{"compound": "K2Cr2PuS6", "space_group": "C2/m", "method": "r²SCAN", "energy above hull [meV/atom]": 10, "cohesive energy [eV/atom]": 4.14, "density [g/cm³]": 3.92, "formation energy with spin-orbit coupling [eV/atom]": -1.451}
{"compound": "GaAu6Ag", "space_group": "Amm2", "method": "r²SCAN", "remark": "metallic, and in good metals electrons carry most of the heat", "bulk over shear modulus": 8.94, "longitudinal sound speed [km/s]": 3.10, "transverse sound speed [km/s]": 0.97, "mean sound speed [km/s]": 1.10, "Debye temperature [K]": 127, "minimum lattice thermal conductivity [W/(m K)]": 0.42}
{"compound": "divanadium trisulfide (V2S3)", "space_group": "C2/c", "method": "HSE", "calculated band gap [eV]": 0.00}
{"compound": "CuPd2MgH", "space_group": "P4/mmm", "method": "r²SCAN", "reflectance (450 nm) [%]": 61, "reflectance (550 nm) [%]": 64, "reflectance (633 nm) [%]": 61, "reflectance (650 nm) [%]": 62}
{"compound": "Mg3N2", "space_group": "Ia-3", "experiment": "band gap 2.8 eV (anti-bixbyite)", "method": "r²SCAN", "r2SCAN gap without the coupling [eV]": 2.22}
{"compound": "Fe2CuCaBa2F14", "space_group": "C2/c", "method": "r²SCAN+U", "electron density of states mass [m_e]": 17, "effective density of conduction states at 300 K [per cm³]": 1.7e+21, "distance to the next conduction band of its spin [eV]": 0.00, "distance to the conduction bottom of the other spin [eV]": 0.51, "hole density of states mass [m_e]": 13, "effective density of valence states at 300 K [per cm³]": 1.2e+21}
{"compound": "Zn6Sc5Y", "space_group": "Immm", "method": "r²SCAN", "absorption of a small sphere in water (400 to 700 nm) [μm²/μm³]": 17, "absorption of a small sphere in water (700 to 1350 nm) [μm²/μm³]": 6.6}
{"compound": "Fr2CuCr4O14·2H2O", "space_group": "P-1", "method": "r²SCAN+U", "magnetisation [T]": 0.029}
{"compound": "CaRb4F6", "space_group": "R-3c", "method": "r²SCAN", "electrons per atom (filled shells, Rb 4p)": 6.0, "band centre from the valence band top (filled shells, Rb 4p) [eV]": -7.16, "electrons per atom (filled shells, F 2p)": 5.8, "band centre from the valence band top (filled shells, F 2p) [eV]": -0.45}
{"compound": "TlHg2Cl4", "space_group": "P1", "method": "r²SCAN+rVV10", "band centre from the valence band top (filled shells, Cl 3p) [eV]": -2.18}
{"compound": "ZnNi4Sr2As3", "space_group": "P-4m2", "method": "r²SCAN", "quadrupole coupling size (Zn) [MHz]": 6.56, "highest NQR line (Zn) [MHz]": 1.97}
{"compound": "AuPdHf", "space_group": "P4/nmm", "method": "r²SCAN", "calculated band gap [eV]": 0.00}